Calculated properties

- Si2N2O, recoiling Si atom, sinoite structure, axes c < b < a, bonded to 3 N and 1 O, 200-atom cell at 0 K, kicked about 3° off [-100], 15° from pointing at a bonded neighbour, on a line that passes 0.2 Å from the Si atom 3.1 Å ahead: r2SCAN molecular dynamics peak displacement of the struck atom (11.9 eV recoil) 0.64 Å, peak displacement of the struck atom (17.2 eV recoil) 0.79 Å, peak displacement of the struck atom (20.6 eV recoil) 1.14 Å, peak displacement of the struck atom (24.8 eV recoil) 1.18 Å, peak displacement of the struck atom (27.1 eV recoil) 1.16 Å, peak displacement of the struck atom (29.7 eV recoil) 1.29 Å